DFT results

transition-state theory with Eckart tunneling on ωB97M-V//ωB97X-D3(BJ) predicts that the abstraction reaction Co(TMEDA)Cl2 + OH -> Co(CH3N(CH3)CH2CHN(CH3)CH3)Cl2 + H2O (gas phase) (tmeda: tetramethylethylenediamine) (remark: not checked against measurements; spin-contaminated; part of the path wasn't followed, so the barrier may be higher; a far lower saddle may exist) has a log10 of the fraction of collisions leading to reaction at 100 °C (high-pressure limit) of -4.7, a log10 of the fraction of collisions leading to reaction at 200 °C (high-pressure limit) of -4.5, a log10 of the fraction of collisions leading to reaction at 300 °C (high-pressure limit) of -4.4 and a log10 of the fraction of collisions leading to reaction at 400 °C (high-pressure limit) of -4.2.